Formula; Case; Functional; Remark; Transition level above valence band of amorphous In2O3 (+2/0) [eV]
O-vacancy defect near the interface of an amorphous HfO2 film on amorphous In2O3; 2.0 Å deep in a-HfO2, measured from interface 1; HSE06; "one site in one model; one charge is only metastable; a lower structure may be missing; this method missed its lab check"; 3.18